DFT results

formula & symmetry & system & theory & result \\
\hline
rock-salt InSe & Fm-3m & +1.5% biaxial strain in the (001) plane & optB88-vdW & lowest optical phonon at the zone centre (negative if imaginary) 73.85 cm⁻¹ \\
NaCdPO4 (sodium cadmium orthophosphate) & I-4, no. 82 & - & DFT-r2SCAN & lowest optical phonon at the zone centre (negative if imaginary) 102.8 cm⁻¹; mean electronic relative permittivity 2.455; long-wavelength refractive index (mean over directions) 1.567; birefringence (extraordinary less ordinary index) 0.001 \\